Simulation summary

crystal	system	method	remark	singlet–triplet electronic energy gap (E$_{S}$ − E$_{T}$) [eV]
gaseous NiH(acac)	name: (acetylacetonato)hydridonickel	ωB97M-V//ωB97X-D3(BJ)	the singlet is spin-contaminated, so the true gap may differ much	0.32
gaseous NbOCl	name: chlorooxoniobium	PBE0-D3(BJ)//ωB97X-D3(BJ)	the singlet is spin-contaminated, so the true gap is probably about twice this	0.30
gaseous Ir(OMe)	name: methoxoiridium	r²SCAN-D4//ωB97X-D3(BJ)	the singlet is spin-contaminated, so the true gap is probably about twice this	0.23
gaseous MoI3⁺	triplet, cation of: molybdenum triiodide	r²SCAN-D4//ωB97X-D3(BJ)	the singlet is spin-contaminated, so the true gap may differ much	0.23
gaseous AlMe(acac)⁻	triplet, anion of: (acetylacetonato)(methyl)aluminium	B2GP-PLYP-D3(BJ)//ωB97X-D3(BJ)	the singlet is spin-contaminated, so the true gap is probably about twice this; a ground state's spin is unsure	0.02
gaseous MoBr5⁻	triplet, anion of: molybdenum pentabromide	B2GP-PLYP-D3(BJ)//ωB97X-D3(BJ)	the singlet is spin-contaminated, so the true gap is probably about twice this	0.36
gaseous IrFCl2	name: dichlorofluoroiridium	PBE0-D3(BJ)//ωB97X-D3(BJ)	the singlet is spin-contaminated, so the true gap is probably about twice this	0.29
gaseous Ni(OAc)⁻	triplet, anion of: (acetato)nickel	PBE0-D3(BJ)//ωB97X-D3(BJ)	the singlet is spin-contaminated, so the true gap is probably about twice this; a ground state's spin is unsure	0.12
gaseous RhMeF⁻	triplet, anion of: fluoro(methyl)rhodium	PBE0-D3(BJ)//ωB97X-D3(BJ)	the singlet is spin-contaminated, so the true gap is probably about twice this	0.37
gaseous IrBr2⁻	triplet, anion of: iridium dibromide	r²SCAN-D4//ωB97X-D3(BJ)	the singlet is spin-contaminated, so the true gap is probably about twice this	0.43
gaseous NiOI⁻	triplet, anion of: iodooxonickel	PBE0-D3(BJ)//ωB97X-D3(BJ)	the singlet is spin-contaminated, so the true gap is probably about twice this	0.48
gaseous ReS2⁻	triplet, anion of: rhenium disulfide	ωB97M-V//ωB97X-D3(BJ)	the singlet is spin-contaminated, so the true gap is probably about twice this	0.37